Cs3HF2 (space group P-3m1) was studied in r²SCAN (remark: doubtful), where its harmonic average of the effective mass of holes over crystal directions equals 8.958 m0. Y₆SbAs₃Se₂ (space group C2) was studied in GGA-PBEsol, where its aggregate compressional wave velocity VP equals 5.026 km/s, its isotropic aggregate VS equals 2.959 km/s and its Debye temperature derived from elastic moduli equals 336.9 K. ZnIn₄As₄S (space group R3m) was studied in r²SCAN, where its ΔHf equals -0.45 eV per atom. Within r²SCAN, Zn2HgSe2Te (space group Cm) is found to have a cell volume per atom of 26.7 Å^3/atom.